Simulation summary

monoclinic zirconia in P21/c, complex formed by a Cl-for-O substitution and a N-for-O substitution (Cl_O–N_O), charge -1, spin 1/2, on the O site with 4 Zr at a mean 2.21 Å and the O site with 3 Zr at a mean 2.09 Å, about C1 symmetry, nucleus: Zr with 7 O at 2.06 to 2.28 Å, 3.11 Å from the atom with the most spin
functional: DD-PBE0 on HSE06 geometries
remark: hardly checked against measurements for such a metal; much of the isotropic part may be the PAW potential's error; the isotropic part is numerically unsure by about 3 MHz; the orbital term is left out, and may be large; the isotropic part lacks core polarization
⁹¹Zr isotropic hyperfine coupling constant: 31.5 MHz